Y2ZnSe4 (Fd-3m) by GW (G₀W₀@r2SCAN) -> computed Eg 1.6 eV